* Bi4 S2 Sb2 Te7 (space group P1), Ge on the Bi site (GeBi) (site 3 of 4), 1 in 8: HSE06+D3(BJ) (remark: doubtful: the k-mesh, or the interpolation on it, may be too coarse) calculated width of the largest electronic gap close to E_F 0.506 eV
* Ba7 Ca1 Sr4, (10-10)-oriented slab, about 12 Å thick (on the ordered crystal's own axes), with K for the outermost Ba: GGA-PBEsol nearest-neighbor distance averaged over all atoms 4.022 angstrom, distance between the outermost atomic planes 10.63 angstrom, substituent–host NN distance in the slab 4.090 angstrom